First-principles data

At the RPBE level, a Mn atom occupying a Ti lattice site (Mn$_\text{Ti}$) in C54 titanium disilicide (space group Fddd, No. 70) (remark: not checked against measurements) shows a P$_{min}$, lowest principal value of the elastic dipole tensor P$_{ij}$ (P > 0 for expansion) of -7.9 eV, a median of the three elastic dipole tensor eigenvalues (positive when the crystal tends to expand) of -7.8 eV and a maximum eigenvalue of the elastic dipole tensor P$_{ij}$ (positive = expansive) of -6.3 eV.
At the r2SCAN ΔSCF on r2SCAN+rVV10 geometries level, a C atom (in C2H5; bonded to 3 H and C) of reacted AlEt3 (split into C4H10Al (on Si) and C2H5 (on Si)) on unpassivated silicon (100) in the p(2×2) tilted-dimer structure (coverage 0.85 × 10¹⁴ cm⁻²) (remark: its lab check passed, but had no case like this; other products may be lower) shows a binding energy E$_b$ of the carbon 1s level with respect to the vacuum level of the surface without adsorbates (calibrated to one measured line) of 289.59 eV.
According to r²SCAN, an interstitial H atom (H$_\text{i}$) in gold (Au) (space group Fm$\bar{3}$m, No. 225) has a relaxation volume in a 216-site supercell of 5.3 Å³, a distance from the point-defect atom to the closest gold atom of 1.90 Å and a Bader charge of the H defect atom of -0.04 e.
According to DFT-LDA, B-doped wurtzite AlN with B on 8.33% of cation sites (single-domain (0001) epitaxial film, -2% biaxial strain, alloy modeled by one Al$_{44}$B$_4$N$_{48}$ SQS) (remark: the same calculation in r2SCAN+rVV10 missed its lab check) has a d$_{33}$,f along the film normal of 2.61 pm/V.
At the ωB97M-V//ωB97X-D3(BJ) level, gaseous CF3CH2CH2 (remark: not checked against measurements) shows an ionization energy (adiabatic) of 8.67 eV.
According to transition-state theory with Eckart tunneling on r2SCAN-D4//ωB97X-D3(BJ), the gas-phase protolysis TiI4 + HN(CH3)2 → Ti(N(CH3)2)I3 + HI (remark: the same calculation in ωB97M-V missed its lab check on rates) has a log10 of the high-pressure-limit rate constant (cm³ molecule⁻¹ s⁻¹) at 100 °C of -15.7, a log10 of the high-pressure-limit rate constant (cm³ molecule⁻¹ s⁻¹) at 200 °C of -15.2, a log10 of the high-pressure-limit rate constant (cm³ molecule⁻¹ s⁻¹) at 300 °C of -14.9 and a log10 of the high-pressure-limit rate constant (cm³ molecule⁻¹ s⁻¹) at 400 °C of -14.6.
At the r2SCAN-D4//ωB97X-D3(BJ) level, the gas-phase reaction HfCpCl3 + Si(CH3)(OSiH3)3 → Hf(CH3)Cl3 + Si(OSiH3)3(cyclo[CHCHCHCHCH]) (second reactant: a molecular model of a methyl; surface modeled: a low-k organosilicate) (remark: not checked against measurements) shows a ΔH of reaction at 298 K of 173.1 kJ/mol.
According to rev-vdW-DF2, δ-molybdenum mononitride (space group P6$_3$mc, No. 186) (remark: not checked against measurements) has a Gibbs formation energy at 200 °C under 1 bar N$_2$, from solid Mo, harmonic phonons of -0.357 eV per atom, a Gibbs formation energy at 300 °C under 1 bar N$_2$, from solid Mo, harmonic phonons of -0.312 eV per atom and a Gibbs formation energy at 400 °C under 1 bar N$_2$, from solid Mo, harmonic phonons of -0.268 eV per atom.